DFT results

tetragonal Ti4In2C (I4_1/amd, No. 141), (001) slab, 6.4 Å film; HSE06 (remark: doubtful: it includes the strain energy of another functional's geometry); γ_surf 1.14 J/m^2
Mn2CrCGe (I4/mcm), (100) surface, 7.8 Å film; r2SCAN (remark: doubtful: it includes the strain energy of another functional's geometry); γ_surf 1.49 J/m^2